First-principles data

Ta2VMn (P2/m), +1% biaxial strain in the (001) plane / SCAN / theoretical electronic band gap 0.00 eV
Ga2InAs3 (Imm2) / GGA-PBE / theoretical electronic band gap 0.00 eV
2H-silicon, +1.2% uniaxial strain parallel to [1-100] / modified Tersoff (force field) / lowest zone-center optical phonon frequency (negative if imaginary) 188.2 cm^-1
potassium chromium trifluoride (Pm-3m), at a pressure of 6 GPa / GGA-PBEsol / net spin moment 0.80 μB/atom
In6AlBN8 (P-42m) / MACE-MPA-0 (machine-learned potential) (remark: without LO-TO splitting) / highest phonon wavenumber at q = 0 (without LO–TO splitting) 715 cm^-1
AlB3N4 (Pmm2), at a pressure of 2 GPa / HSE / theoretical direct gap Eg,dir 4.163 eV
BaGaGeH (P3m1) / GGA-PBEsol / stiffness matrix element C44 41.72 GPa / Poisson's ratio (Voigt–Reuss–Hill average) 0.190 / polycrystalline longitudinal sound velocity 4.203 km/s / speed of sound (shear waves, polycrystal) 2.600 km/s / θD^el 310.9 K
Na4HgTl3 (P-4m2) / SCAN (remark: doubtful) / density of states within about 0.2 eV of the Fermi energy 0.222 states/eV per atom
In2AlP2As (P3m1) / GFN1-xTB (tight binding) / stiffness matrix element C44 18.55 GPa
InScN2 (P-4m2), biaxially strained by -1% in the (001) plane / GGA-PBEsol / lowest zone-center optical phonon frequency (negative if imaginary) 155.3 cm^-1 / relative permittivity εr (electronic contribution, averaged over directions) 6.863
CuPH4 (Cmmm) / rev-vdW-DF2 / mean atomic volume 8.2 Å^3/atom
ZrSSe, atomically thin sheet, +1% in-plane biaxial strain / LDA (remark: doubtful) / E_vac − E_CBM 5.19 eV
fcc gold, at a pressure of 2 GPa / GGA-PBEsol / a-axis lattice constant 4.066 angstrom / calculated density 19.47 g/cc / mean nearest-neighbor separation 2.875 angstrom / smallest first-neighbour distance of gold 2.875 angstrom / longest Au–X distance (X = first-shell neighbor) 2.875 angstrom / relative volume change -1.105 % [observed: Au (Fm-3m) at ambient pressure: density 19.3 g/cm³ (pure); Au (cubic, Fm-3m) at ambient pressure: a = 4.079 Å (300 K)]
WPdSi (Cm) / revTPSS (remark: doubtful: it includes the strain energy of another functional's geometry) / formation energy from the elements -0.17 eV/atom
Pt4SiGe3 (Pm), at a pressure of 6 GPa / GGA-PBEsol / density of states within about 0.2 eV of the Fermi energy 0.237 states/eV per atom
LiCaGaP2 (I-4m2) / GGA-PBEsol (remark: without LO-TO splitting) / highest phonon wavenumber at q = 0 (without LO–TO splitting) 455 cm^-1